Calculated properties

LDA run on Mg2O4Pt in Imma, magnesium-site silver (Ag_{Mg}) (4-fold site), on 1 of 8 sublattice sites (remark: doubtful) finished: total magnetic moment per cell = 0.000 Bohr magnetons, highest spin moment of any atom = 0.000 Bohr magnetons
r²SCAN run on HfO6Sr2Zr(100) surface in I4/m, 8.7 Å thin film (remark: doubtful: it includes the strain energy of another functional's geometry) finished: surface energy σ = 1.3 J/m^2